Simulation summary

optPBE-vdW gives V2Rh2GaAl in P-6m2 a volume per atom of 14 Å3/atom. r2SCAN gives Mn2Li3Au3 in Pmmm (remark: not the ground state) a DOS near EF (about ±0.2 eV) of 0.405 states/eV per atom, a DOS spin polarization near EF of -36.78 % and a maximum atom-resolved spin moment of 4.295 Bohr magnetons. GW (G0W0 from HSE06) gives Mg2SnGeP4 in I-4 a computed band gap of 2.5 eV. SevenNet-l3i5 (machine-learned potential) gives IrO2 in P42/mnm an E_f of -0.8 eV per atom. In the lab, it shows a formation enthalpy of -57.7 kcal/mol, or -0.834 eV/atom (TiO2 type, 298 K).